Calculated properties

Calculations on marcasite-type OsAs2 with r2SCAN meta-GGA yield a minimum optical phonon frequency ω_min at the Γ point (imaginary modes negative) of 137.1 cm-1.
Calculations on Sr2TiPbO6 [P4/mmm] with DFT (PBE) yield a volume of 14.2 Å^3/atom.